| formula | symmetry | case | functional | remark | result |
|---|---|---|---|---|---|
| ZnBeS2 | I-42d | electron transport | r2SCAN with spin–orbit coupling | - | thermoelectric power at 600 K and a carrier density of 1e+18 cm⁻³ -488 μV K⁻¹; thermoelectric power at 600 K and a carrier density of 1e+19 cm⁻³ -294 μV K⁻¹; thermoelectric power at 600 K and a carrier density of 1e+20 cm⁻³ -140 μV K⁻¹; thermoelectric power at 600 K and a carrier density of 1e+21 cm⁻³ -65 μV K⁻¹ |
| BiMg2ScO6 | R3 | electron transport | HSE06 with spin–orbit coupling | - | thermoelectric power at 600 K and a carrier density of 1e+18 cm⁻³ -518 μV K⁻¹; thermoelectric power at 600 K and a carrier density of 1e+19 cm⁻³ -322 μV K⁻¹; thermoelectric power at 600 K and a carrier density of 1e+20 cm⁻³ -146 μV K⁻¹; thermoelectric power at 600 K and a carrier density of 1e+21 cm⁻³ -57 μV K⁻¹ |
| IrF3 | R-3c | electrons | r2SCAN with spin–orbit coupling | The undoped crystal's own electrons and holes change the coefficient by 10 μV/K or more up to 10¹⁸ per cm³ at 900 K, and the second set's often at heavier doping and lower temperature too. Those values hang on the gap, and on giving electrons and holes the same relaxation time. r2SCAN usually makes a gap too narrow. HSE06 gives these bands a gap of 3.11 eV | thermoelectric power at 600 K and a carrier density of 1e+18 cm⁻³ -864 μV K⁻¹; thermoelectric power at 600 K and a carrier density of 1e+19 cm⁻³ -666 μV K⁻¹; thermoelectric power at 600 K and a carrier density of 1e+20 cm⁻³ -467 μV K⁻¹; thermoelectric power at 600 K and a carrier density of 1e+21 cm⁻³ -269 μV K⁻¹ |
| alphaII-vanadium oxyphosphate | - | electron transport | r2SCAN with spin–orbit coupling | The electrons are so heavy that they may hop rather than move in bands, which the calculation assumes | thermoelectric power at 600 K and a carrier density of 1e+18 cm⁻³ -820 μV K⁻¹; thermoelectric power at 600 K and a carrier density of 1e+19 cm⁻³ -622 μV K⁻¹; thermoelectric power at 600 K and a carrier density of 1e+20 cm⁻³ -424 μV K⁻¹; thermoelectric power at 600 K and a carrier density of 1e+21 cm⁻³ -229 μV K⁻¹ |
| Rb4SnO4 | P-1 | p-type conduction | HSE06 with spin–orbit coupling | The holes are so heavy that they may hop rather than move in bands, which the calculation assumes | thermoelectric power at 600 K and a carrier density of 1e+18 cm⁻³ 788 μV K⁻¹; thermoelectric power at 600 K and a carrier density of 1e+19 cm⁻³ 589 μV K⁻¹; thermoelectric power at 600 K and a carrier density of 1e+20 cm⁻³ 392 μV K⁻¹; thermoelectric power at 600 K and a carrier density of 1e+21 cm⁻³ 198 μV K⁻¹ |
| cesium thiocyanate (CsSCN) | Pnma | p-type conduction | r2SCAN with spin–orbit coupling | - | thermoelectric power at 600 K and a carrier density of 1e+18 cm⁻³ 812 μV K⁻¹; thermoelectric power at 600 K and a carrier density of 1e+19 cm⁻³ 614 μV K⁻¹; thermoelectric power at 600 K and a carrier density of 1e+20 cm⁻³ 415 μV K⁻¹; thermoelectric power at 600 K and a carrier density of 1e+21 cm⁻³ 212 μV K⁻¹ |
| alpha-NaFeO2-type SrHfN2 | R-3m | electron transport | HSE06 with spin–orbit coupling | - | thermoelectric power at 600 K and a carrier density of 1e+18 cm⁻³ -552 μV K⁻¹; thermoelectric power at 600 K and a carrier density of 1e+19 cm⁻³ -355 μV K⁻¹; thermoelectric power at 600 K and a carrier density of 1e+20 cm⁻³ -170 μV K⁻¹; thermoelectric power at 600 K and a carrier density of 1e+21 cm⁻³ -49 μV K⁻¹ |
| CaLaGaO4 | Pnma | holes | HSE06 with spin–orbit coupling | The holes are so heavy that they may hop rather than move in bands, which the calculation assumes | thermoelectric power at 600 K and a carrier density of 1e+18 cm⁻³ 800 μV K⁻¹; thermoelectric power at 600 K and a carrier density of 1e+19 cm⁻³ 602 μV K⁻¹; thermoelectric power at 600 K and a carrier density of 1e+20 cm⁻³ 403 μV K⁻¹; thermoelectric power at 600 K and a carrier density of 1e+21 cm⁻³ 207 μV K⁻¹ |
| Ba4Se3S | R-3m | holes | HSE06 with spin–orbit coupling | - | thermoelectric power at 600 K and a carrier density of 1e+18 cm⁻³ 645 μV K⁻¹; thermoelectric power at 600 K and a carrier density of 1e+19 cm⁻³ 448 μV K⁻¹; thermoelectric power at 600 K and a carrier density of 1e+20 cm⁻³ 259 μV K⁻¹; thermoelectric power at 600 K and a carrier density of 1e+21 cm⁻³ 117 μV K⁻¹ |
| Zn3In2S6 | P3m1 | p-type conduction | r2SCAN with spin–orbit coupling | The undoped crystal's own electrons and holes change the coefficient by 10 μV/K or more up to 10¹⁹ per cm³ at 600 K and up to 10¹⁹ at 900 K, and the second set's often at heavier doping and lower temperature too. Those values, of which some even have their sign reversed, hang on the gap, and on giving electrons and holes the same relaxation time. r2SCAN usually makes a gap too narrow. HSE06 gives these bands a gap of 0.74 eV | thermoelectric power at 600 K and a carrier density of 1e+18 cm⁻³ -49 μV K⁻¹; thermoelectric power at 600 K and a carrier density of 1e+19 cm⁻³ 349 μV K⁻¹; thermoelectric power at 600 K and a carrier density of 1e+20 cm⁻³ 203 μV K⁻¹; thermoelectric power at 600 K and a carrier density of 1e+21 cm⁻³ 27 μV K⁻¹ |
| rock-salt rubidium fluoride | - | electron transport | r2SCAN with spin–orbit coupling | - | thermoelectric power at 600 K and a carrier density of 1e+18 cm⁻³ -489 μV K⁻¹; thermoelectric power at 600 K and a carrier density of 1e+19 cm⁻³ -294 μV K⁻¹; thermoelectric power at 600 K and a carrier density of 1e+20 cm⁻³ -120 μV K⁻¹ |
| K3ReO2(CN)4 | P-1 | electron transport | HSE06 with spin–orbit coupling | The electrons are so heavy that they may hop rather than move in bands, which the calculation assumes | thermoelectric power at 600 K and a carrier density of 1e+18 cm⁻³ -766 μV K⁻¹; thermoelectric power at 600 K and a carrier density of 1e+19 cm⁻³ -568 μV K⁻¹; thermoelectric power at 600 K and a carrier density of 1e+20 cm⁻³ -369 μV K⁻¹; thermoelectric power at 600 K and a carrier density of 1e+21 cm⁻³ -161 μV K⁻¹ |
| ordered Hg0.5Cd0.5S | R3m | electron transport | HSE06 with spin–orbit coupling | - | thermoelectric power at 600 K and a carrier density of 1e+18 cm⁻³ -307 μV K⁻¹; thermoelectric power at 600 K and a carrier density of 1e+19 cm⁻³ -135 μV K⁻¹; thermoelectric power at 600 K and a carrier density of 1e+20 cm⁻³ -43 μV K⁻¹ |
| Na3SbS4 | I-43m | electrons | HSE06 with spin–orbit coupling | - | thermoelectric power at 600 K and a carrier density of 1e+18 cm⁻³ -603 μV K⁻¹; thermoelectric power at 600 K and a carrier density of 1e+19 cm⁻³ -407 μV K⁻¹; thermoelectric power at 600 K and a carrier density of 1e+20 cm⁻³ -226 μV K⁻¹; thermoelectric power at 600 K and a carrier density of 1e+21 cm⁻³ -103 μV K⁻¹ |
| In7GaP8 | F-43m | electrons | r2SCAN with spin–orbit coupling | - | thermoelectric power at 600 K and a carrier density of 1e+18 cm⁻³ -289 μV K⁻¹; thermoelectric power at 600 K and a carrier density of 1e+19 cm⁻³ -123 μV K⁻¹; thermoelectric power at 600 K and a carrier density of 1e+20 cm⁻³ -47 μV K⁻¹ |
| Ba2LaTaO6 | P2_1/c | electron transport | HSE06 with spin–orbit coupling | - | thermoelectric power at 600 K and a carrier density of 1e+18 cm⁻³ -670 μV K⁻¹; thermoelectric power at 600 K and a carrier density of 1e+19 cm⁻³ -472 μV K⁻¹; thermoelectric power at 600 K and a carrier density of 1e+20 cm⁻³ -279 μV K⁻¹; thermoelectric power at 600 K and a carrier density of 1e+21 cm⁻³ -121 μV K⁻¹ |
| Ag2MgSiS4 | I-42m | p-type conduction | r2SCAN with spin–orbit coupling | - | thermoelectric power at 600 K and a carrier density of 1e+18 cm⁻³ 725 μV K⁻¹; thermoelectric power at 600 K and a carrier density of 1e+19 cm⁻³ 527 μV K⁻¹; thermoelectric power at 600 K and a carrier density of 1e+20 cm⁻³ 332 μV K⁻¹; thermoelectric power at 600 K and a carrier density of 1e+21 cm⁻³ 158 μV K⁻¹ |
| silver tetrathiophosphate (Ag3PS4) | P-43n | electron transport | r2SCAN with spin–orbit coupling | - | thermoelectric power at 600 K and a carrier density of 1e+18 cm⁻³ -401 μV K⁻¹; thermoelectric power at 600 K and a carrier density of 1e+19 cm⁻³ -211 μV K⁻¹; thermoelectric power at 600 K and a carrier density of 1e+20 cm⁻³ -73 μV K⁻¹ |
| C10H8AgClN2 | C2/c | electron transport | HSE06 with spin–orbit coupling | The electrons are so heavy that they may hop rather than move in bands, which the calculation assumes | thermoelectric power at 600 K and a carrier density of 1e+18 cm⁻³ -784 μV K⁻¹; thermoelectric power at 600 K and a carrier density of 1e+19 cm⁻³ -586 μV K⁻¹; thermoelectric power at 600 K and a carrier density of 1e+20 cm⁻³ -387 μV K⁻¹; thermoelectric power at 600 K and a carrier density of 1e+21 cm⁻³ -185 μV K⁻¹ |
| Sr2SiSe2S2 | P2_1/m | electron transport | r2SCAN with spin–orbit coupling | - | thermoelectric power at 600 K and a carrier density of 1e+18 cm⁻³ -575 μV K⁻¹; thermoelectric power at 600 K and a carrier density of 1e+19 cm⁻³ -378 μV K⁻¹; thermoelectric power at 600 K and a carrier density of 1e+20 cm⁻³ -194 μV K⁻¹; thermoelectric power at 600 K and a carrier density of 1e+21 cm⁻³ -71 μV K⁻¹ |
| C16H16N2O10Zn | P1 | electron transport | HSE06 with spin–orbit coupling | - | thermoelectric power at 600 K and a carrier density of 1e+18 cm⁻³ -687 μV K⁻¹; thermoelectric power at 600 K and a carrier density of 1e+19 cm⁻³ -489 μV K⁻¹; thermoelectric power at 600 K and a carrier density of 1e+20 cm⁻³ -291 μV K⁻¹; thermoelectric power at 600 K and a carrier density of 1e+21 cm⁻³ -96 μV K⁻¹ |
| SrAl2(P2O7)2 | P-1 | p-type conduction | r2SCAN with spin–orbit coupling | The holes are so heavy that they may hop rather than move in bands, which the calculation assumes | thermoelectric power at 600 K and a carrier density of 1e+18 cm⁻³ 795 μV K⁻¹; thermoelectric power at 600 K and a carrier density of 1e+19 cm⁻³ 596 μV K⁻¹; thermoelectric power at 600 K and a carrier density of 1e+20 cm⁻³ 398 μV K⁻¹; thermoelectric power at 600 K and a carrier density of 1e+21 cm⁻³ 201 μV K⁻¹ |
| thallium(I) tungstate (Tl2WO4) | P-3m1 | electron transport | HSE06 with spin–orbit coupling | - | thermoelectric power at 600 K and a carrier density of 1e+18 cm⁻³ -713 μV K⁻¹; thermoelectric power at 600 K and a carrier density of 1e+19 cm⁻³ -514 μV K⁻¹; thermoelectric power at 600 K and a carrier density of 1e+20 cm⁻³ -316 μV K⁻¹; thermoelectric power at 600 K and a carrier density of 1e+21 cm⁻³ -121 μV K⁻¹ |
| La2ZnPtO6 | P21/c | electrons | r2SCAN with spin–orbit coupling | - | thermoelectric power at 600 K and a carrier density of 1e+18 cm⁻³ -703 μV K⁻¹; thermoelectric power at 600 K and a carrier density of 1e+19 cm⁻³ -504 μV K⁻¹; thermoelectric power at 600 K and a carrier density of 1e+20 cm⁻³ -309 μV K⁻¹; thermoelectric power at 600 K and a carrier density of 1e+21 cm⁻³ -130 μV K⁻¹ |